With HSE06 hybrid DFT, we obtain for substitutional Au (AuSi) in c-Si (charge 0, spin 1/2, about C1 symmetry, nucleus: Si with 3 Si at 2.30 to 2.36 Å and 1 Au at 2.38 Å, 3.95 Å from the atom with the most spin) (remark: not the lowest state that a search found; the ground state is unsure; rough, as it's sensitive to the k-mesh; the isotropic part lacks core polarization) a ²⁹Si Fermi contact term of -14.7 MHz and an anisotropic ²⁹Si hyperfine constant b (A∥ = a + 2b) of -6.49 MHz.